Calculated properties

compound	symmetry	system	functional	result
NbMoCN	No. 187	m/n superlattice, m = 4, n = 4	PBEsol	V/N 10.5 Å3/atom
MgNbCo2	Fm-3m	-	r²SCAN	bulk modulus B0 157 GPa